{"formula": "Al8BC5", "sg": "Cm", "xc": "r2SCAN+rVV10", "energy of formation [eV/atom]": -0.08}
{"formula": "AlSb2Te", "sg": "P4/mmm", "xc": "r2SCAN+rVV10", "energy of formation [eV/atom]": -0.04}